a Ge dangling bond (backed by three O) near the interface of nitrided GeO2 on Ge(001), 5.1 Å into the amorphous GeO2 from interface 1, total charge 0, reaction: Ge• + HF → Ge-F + H by r²SCAN + transition-state theory with a kT/h prefactor (remark: one path at one site in one model; the released atom ends up bonded, not free; not checked against measurements) => log10 of the zero-point-corrected forward rate per second (at 125 °C) -5.2, log10 of the zero-point-corrected forward rate per second (at 400 °C) 2.4, log10 of the zero-point-corrected reverse rate per second (at 125 °C) -7.5, log10 of the zero-point-corrected reverse rate per second (at 400 °C) 1.0
Si dangling bond with three Si back-bonds in the near-interface region of Si(001) covered by HfSiO4, 0.6 Å into the Si from interface 1, the upper (001) face of Si against HfSiO4, total charge 0, reaction: Si-H → bare Si + H on a nearby anion by RPBE + transition-state theory with a kT/h prefactor (remark: one path at one site in one model; the same calculation in HSE06 missed its lab check) => log10 of the zero-point-corrected forward rate per second (at 125 °C) -8.1, log10 of the zero-point-corrected forward rate per second (at 400 °C) 0.7
regular zirconium-oxygen bond near the interface of amorphous ZrO2 on amorphous Al2O3, 1.3 Å into the amorphous ZrO2 from interface 1, total charge 0, reaction: Zr-O + H2 → Zr-H + H-O by r²SCAN + transition-state theory with a kT/h prefactor (remark: one path at one site in one model; not checked against measurements) => log10 of the zero-point-corrected forward rate per second (at 125 °C) 9.4, log10 of the zero-point-corrected forward rate per second (at 400 °C) 11.1, log10 of the zero-point-corrected reverse rate per second (at 125 °C) 4.8, log10 of the zero-point-corrected reverse rate per second (at 400 °C) 8.4
O vacancy near the o-HfO2(100)/a-SiO2 interface, 0.3 Å into the orthorhombic HfO2 from interface 1, total charge 0, reaction: the O vacancy + H2 → 2 H on its cations by r²SCAN+rVV10 + transition-state theory with a kT/h prefactor (remark: one path at one site in one model; the bonds that change differ from those named; not checked against measurements) => log10 of the zero-point-corrected forward rate per second (at 125 °C) -4.1, log10 of the zero-point-corrected forward rate per second (at 400 °C) 3.1, log10 of the zero-point-corrected reverse rate per second (at 125 °C) -8.8, log10 of the zero-point-corrected reverse rate per second (at 400 °C) 0.3
a C dangling bond (backed by three C) near the interface of SiO2 on diamond(111), 0.7 Å into the diamond from interface 1, total charge +1, reaction: C-H + H on an anion → bare C + H2 by HSE06 + transition-state theory with a kT/h prefactor (remark: one path at one site in one model; not checked against measurements) => log10 of the zero-point-corrected forward rate per second (at 125 °C) -26.3, log10 of the zero-point-corrected forward rate per second (at 400 °C) -10.1, log10 of the zero-point-corrected reverse rate per second (at 125 °C) 8.5, log10 of the zero-point-corrected reverse rate per second (at 400 °C) 10.6
a Si dangling bond (backed by two Si and one Ge) near the interface of SiO2 on Si0.5Ge0.5(001) strained to Si, 0.8 Å into the Si0.5Ge0.5 from interface 2, total charge 0, reaction: Si• + NH3 → Si-NH2 + H by HSE06 + transition-state theory with a kT/h prefactor (remark: one path at one site in one model; the bonds that change differ from those named; the released atom ends up bonded, not free; not checked against measurements) => log10 of the zero-point-corrected forward rate per second (at 125 °C) -6.4, log10 of the zero-point-corrected forward rate per second (at 400 °C) 1.7, log10 of the zero-point-corrected reverse rate per second (at 125 °C) 2.7, log10 of the zero-point-corrected reverse rate per second (at 400 °C) 7.1
threefold-coordinated Si with back bonds to one Ge, one O and one Si near the interface of HfO2/SiO2 on Si-strained Si0.5Ge0.5(001), 0.4 Å into the Si0.5Ge0.5 from interface 4, the lower (001) face of Si0.5Ge0.5 against SiO2, total charge 0, reaction: Si-H + H′2 → Si-H′ + HH′ by HSE06 + transition-state theory with a kT/h prefactor (remark: one path at one site in one model; this method missed its lab check) => log10 of the zero-point-corrected forward rate per second (at 125 °C) -16.0, log10 of the zero-point-corrected forward rate per second (at 400 °C) -3.9
threefold-coordinated Si atom with one dangling bond and three N neighbours, near the interface between Si3N4 and the polar faces of Al0.25Ga0.75N, 1.0 Å into the amorphous Si3N4 from interface 2, the N face, (000-1), of Al0.25Ga0.75N against Si3N4, total charge 0, reaction: Si-H + H′2 → Si-H′ + HH′ by HISS + transition-state theory with a kT/h prefactor (remark: one path at one site in one model; not checked against measurements) => log10 of the zero-point-corrected forward rate per second (at 125 °C) -11.6, log10 of the zero-point-corrected forward rate per second (at 400 °C) -1.3, log10 of the zero-point-corrected reverse rate per second (at 125 °C) -20.4, log10 of the zero-point-corrected reverse rate per second (at 400 °C) -6.5
regular As-As bond near the Al2O3/As-terminated In0.5Ga0.5As(001) interface, 1.2 Å into the In0.5Ga0.5As from interface 2, the lower As-terminated (001) face of In0.5Ga0.5As against Al2O3, total charge 0, reaction: among the atoms of As-As + HF, a step that breaks As-H, As-As and Al-F and forms As-As, As-H, Al-O, Al-F, O-Al and Al-F by RPBE + transition-state theory with a kT/h prefactor (remark: one path at one site in one model; a more direct path may be much lower; not checked against measurements) => log10 of the zero-point-corrected forward rate per second (at 125 °C) -1.2, log10 of the zero-point-corrected forward rate per second (at 400 °C) 4.8, log10 of the zero-point-corrected reverse rate per second (at 125 °C) -11.3, log10 of the zero-point-corrected reverse rate per second (at 400 °C) -1.2
a regular Si-N bond near the interface of nitrided SiO2 on the polar faces of 4H-SiC, 1.2 Å into the 4H-SiC from interface 2, the C face, (000-1), of 4H-SiC against nitrided SiO2, total charge 0, reaction: among the atoms of Si-N + H2O, a step that breaks O-H and forms N-H and Si-O by HISS + transition-state theory with a kT/h prefactor (remark: one path at one site in one model; a more direct path may be much lower; not checked against measurements) => log10 of the zero-point-corrected forward rate per second (at 125 °C) 7.9, log10 of the zero-point-corrected forward rate per second (at 400 °C) 10.2, log10 of the zero-point-corrected reverse rate per second (at 125 °C) 8.9, log10 of the zero-point-corrected reverse rate per second (at 400 °C) 10.8
oxygen vacancy (V_O) close to the interface of gallium-terminated GaAs(001) with HfO2, 0.1 Å into the GaAs from interface 1, the upper cation-terminated (001) face of GaAs against HfO2, total charge 0, reaction: the O vacancy + H2 → 2 H on its cations by HISS + transition-state theory with a kT/h prefactor (remark: one path at one site in one model; not checked against measurements) => log10 of the zero-point-corrected forward rate per second (at 125 °C) -7.5, log10 of the zero-point-corrected forward rate per second (at 400 °C) 1.1
near-interface N dangling bond back-bonded to two Ga and one Al for SiO2 on polar Al0.25Ga0.75N faces, 0.8 Å into the Al0.25Ga0.75N from interface 2, the N face, (000-1), of Al0.25Ga0.75N against SiO2, total charge 0, reaction: N-H + H′2 → N-H′ + HH′ by r²SCAN + transition-state theory with a kT/h prefactor (remark: one path at one site in one model; not checked against measurements) => log10 of the zero-point-corrected forward rate per second (at 125 °C) -14.7, log10 of the zero-point-corrected forward rate per second (at 400 °C) -3.2, log10 of the zero-point-corrected reverse rate per second (at 125 °C) -14.7, log10 of the zero-point-corrected reverse rate per second (at 400 °C) -3.2
regular Sn-O bond near the interface of amorphous SiO2 on rutile SnO2(101), 0.8 Å into the rutile SnO2 from interface 1, total charge 0, reaction: Sn-O + H2 → Sn-H + H-O by r²SCAN + transition-state theory with a kT/h prefactor (remark: one path at one site in one model; the bonds that change differ from those named; not checked against measurements) => log10 of the zero-point-corrected forward rate per second (at 125 °C) 5.6, log10 of the zero-point-corrected forward rate per second (at 400 °C) 8.8, log10 of the zero-point-corrected reverse rate per second (at 125 °C) -5.1, log10 of the zero-point-corrected reverse rate per second (at 400 °C) 2.5
SiO2 layer on Si0.75Ge0.25(001) strained to match silicon in-plane, Si dangling bond (backed by two Si and one Ge, a model of the Pb1 centre) near the interface, 1.0 Å into the Si0.75Ge0.25 from interface 1, total charge 0, reaction: Si-H → H in one of that atom's back bonds by HISS + transition-state theory with a kT/h prefactor (remark: one path at one site in one model; the same calculation in HSE06 missed its lab check) => log10 of the zero-point-corrected forward rate per second (at 125 °C) -13.7, log10 of the zero-point-corrected forward rate per second (at 400 °C) -2.6
oxygen vacancy near the interface between amorphous Al2O3 and SnO(001), 1.7 Å into the amorphous Al2O3 from interface 1, total charge 0, reaction: the O vacancy + H2 → 2 H on its cations by HISS + transition-state theory with a kT/h prefactor (remark: one path at one site in one model; not checked against measurements) => log10 of the zero-point-corrected forward rate per second (at 125 °C) 1.1, log10 of the zero-point-corrected forward rate per second (at 400 °C) 6.2, log10 of the zero-point-corrected reverse rate per second (at 125 °C) -9.5, log10 of the zero-point-corrected reverse rate per second (at 400 °C) -0.1
an O vacancy near the interface of orthorhombic HfO2(100) on amorphous Al2O3, 0.7 Å into the amorphous Al2O3 from interface 1, total charge +1, reaction: H in the O vacancy → the vacancy + H on a nearby anion by HSE06 + transition-state theory with a kT/h prefactor (remark: one path at one site in one model; an end point may not be fully relaxed; not checked against measurements) => log10 of the zero-point-corrected forward rate per second (at 125 °C) -32.8, log10 of the zero-point-corrected forward rate per second (at 400 °C) -13.9